Simulation summary

At the r²SCAN-D4//ωB97X-D3(BJ) level, gaseous IrI (name: iridium monoiodide) (remark: not checked against measurements) shows a VIE of 8.39 eV.
According to B2GP-PLYP-D3(BJ)//ωB97X-D3(BJ), gaseous Fe(OAc)2 (name: bis(acetato)iron) (remark: not checked against measurements) has a VIE of 8.84 eV and an IE_ad of 8.31 eV.
According to CCSD(T)//ωB97X-D3(BJ), gaseous P(SH)2 (name: bis(sulfanyl)phosphorus) (remark: not checked against measurements) has a VIE of 7.51 eV, an IE_ad of 7.38 eV, an EA_vert of 0.90 eV, an adiabatic electron affinity (AEA) of 1.72 eV and a negative-ion vertical detachment energy of 2.10 eV.
At the PBE0-D3(BJ)//ωB97X-D3(BJ) level, gaseous GeH2(NH2)2 (name: diaminogermane) (remark: not checked against measurements) shows a VIE of 9.32 eV and an IE_ad of 8.46 eV.